At the rev-vdW-DF2 level, adsorbed CH3OH splitting into adsorbed CH3 and OH on Ir(211) predosed with 1.6 (Cp) per nm² (1.82 nm² surface supercell) (remark: this method missed its lab check on clean surfaces' barriers; the clean surface's cell may differ in width) shows a transition-state destabilization relative to the clean surface, both energies referenced to the gas (positive = less stable) of 0.13 eV.
According to HSE06 on r²SCAN geometries, a Ga atom (with a share of the trapped electrons; neighbours O at 1.89, 1.89 and 1.92 Å; nearest metal Ga at 2.51 Å; 1.46 Å from the defect) at an O vacancy (charge 0; the missing O was bonded to 2 Ga and 1 Zn; nearest metals Ga at 1.5 Å, Ga at 1.6 Å, Zn at 3.3 Å, Ga at 3.3 Å and Ga at 3.5 Å) in amorphous Ga-Zn oxide (Ga:Zn = 2:1) (remark: such values missed their lab check; a learned potential made the glass) has a nuclear quadrupole coupling constant C_Q of ⁷¹Ga of -20.5 MHz and an EFG tensor asymmetry of 0.72.
At the r²SCAN+rVV10//rev-vdW-DF2 level, the reaction Ni(CH2CHCH2)(Cp)* → Ni(CH2CHCH2)* + (Cp)* on Al/Ni-terminated NiAl(110) precovered with 12.8 Al per nm² (0.94 nm² surface supercell) (remark: the same calculation in rev-vdW-DF2 missed its lab check on clean surfaces' barriers; the barrier may be far too high, as the path may not begin at the reactant's lowest pose; the saddle has no imaginary mode on a rigid slab; DFT didn't follow the whole path) shows a transition-state energy relative to the gas-phase reactant of -0.80 eV.
At the transition-state theory on RPBE with r²SCAN+rVV10's prefactor level, a single In adatom at a B step (with a triangular microfacet) of Ag(111) (remark: the same calculation in r2SCAN+rVV10 missed its lab check on barriers; only a scale, as the barrier is under 3 kT) shows an edge-diffusion jump rate per path along the base of the step at 400 °C of 9.9e+10 s⁻¹.
According to RPBE on rescaled r²SCAN geometries, the He_i defect in NbAl3 [I4/mmm, #139] (helium pressure of 1 bar, provided no compound is formed) (remark: not checked against measurements) has a base-10 logarithm of the solid solubility of helium at 100 °C in atoms per matrix atom of -59.0, a base-10 logarithm of the solid solubility of helium at 400 °C in atoms per matrix atom of -35.7 and a base-10 logarithm of the solid solubility of helium at 800 °C in atoms per matrix atom of -24.9.
At the DD-PBE0 on HSE06 geometries level, N_O–F_O in theta-Al2O3 (charge +1, spin 1/2, on the O site with 3 Al at a mean 1.83 Å and the O site with 3 Al at a mean 1.79 Å, about C1 symmetry, nucleus: N with 3 Al at 1.83 to 1.88 Å, part of the defect and with the most spin) shows an a_iso(¹⁴N) of 26.0 MHz, a dipolar hyperfine coupling T of ¹⁴N (A∥ = A_iso + 2T) of 40.4 MHz, a quadrupolar coupling constant CQ for nitrogen-14 of 5.62 MHz and a N↑ − N↓ in the atom's Voronoi cell of 0.867 electrons.
At the transition-state theory on HSE06-D3(BJ)//r²SCAN+rVV10 level, the etch step (*Ge)(*Si)GeF2 + HF(g) → (*Ge)GeF3 + *SiH (HF breaking the Ge-Si back bond; once the site has reacted with 1 F2) on dimerized Si0.5Ge0.5(100)-(2×1) with all dimer atoms singly capped by fluorine (reacting Ge with initial Ge–F 1.72, 1.78 Å, Ge–Si 2.40 Å and Ge–Ge 2.43 Å, 2.40 Å bond cleaved, 1.22 nm² supercell) (remark: r2SCAN+rVV10 missed its lab check on barriers; one random arrangement of the alloy) shows a log10 reaction rate (s⁻¹ per free site, from gas, 1 Torr, 25 °C) of -24.0, a log10 reaction rate (s⁻¹ per free site, from gas, 1 Torr, 250 °C) of -12.5, a log10 reaction rate (s⁻¹ per free site, from gas, 1 Torr, 600 °C) of -6.3, a log10 of the forward rate constant (s⁻¹) at 25 °C, starting from the adsorbed reactant of -20.3, a log10 of the forward rate constant (s⁻¹) at 250 °C, starting from the adsorbed reactant of -6.1 and a log10 of the forward rate constant (s⁻¹) at 600 °C, starting from the adsorbed reactant of 1.5.
At the B2GP-PLYP-D3(BJ)//ωB97X-D3(BJ) level, the gas-phase dissociative electron attachment e⁻ + MgCp(OtBu) → MgCp⁻ + OtBu (remark: not checked against measurements) shows a thermochemical reaction threshold ΔE(0 K) of 3.28 eV.